Formula, System, Functional, Remark, Work function [eV]
TiSnSSe3, "isolated sheet, uniaxial ε = +1% along the shortest lattice translation", DFT-LDA, -, 5.66
ordered VSe1.5S0.5, isolated sheet, DFT (PBE), -, 5.05
Ta2GeO2, sheet, WC, -, 5.13
NbSSe, isolated sheet, DFT (PBE), doubtful, 5.59
tantalum diselenide (TaSe2), "isolated sheet, uniaxial ε = -3% along the shortest lattice translation", DFT-LDA, -, 5.60
ReWSe4, isolated sheet, r2SCAN meta-GGA, -, 4.85
Zr2VWSe8, isolated sheet, DFT (PBE), not the ground state, 5.17
niobium diselenide (NbSe2), "isolated sheet, isotropic in-plane strain of +0.5%", DFT (PBEsol), -, 5.60
tungsten telluride (WTe2), "isolated sheet, uniaxially strained in-plane by +1%, normal to a shortest lattice vector", DFT (PBEsol), -, 4.46
FeNiO4, sheet, DFT (PBEsol), -, 7.30
tungsten diselenide (WSe2), isolated sheet, DFT (PBE), -, 4.98